Simulation summary

| crystal | symmetry | system | functional | result |
|---|---|---|---|---|
| Ba4AsSe2 | Cmcm, No. 63 | - | r2SCAN+SOC | density of electronic states g(E) within roughly 0.4 eV on either side of the Fermi level 0.556 states/eV per atom |
| L12 FePd3 | Pm-3m, No. 221 | Ca incorporated on the Pd sublattice, 1 in 24 | r2SCAN+rVV10 | density of electronic states g(E) within roughly 0.4 eV on either side of the Fermi level 0.719 states/eV per atom; spin polarization P close to the Fermi level -49.83 %; maximum atom-resolved spin moment 3.604 μ_B |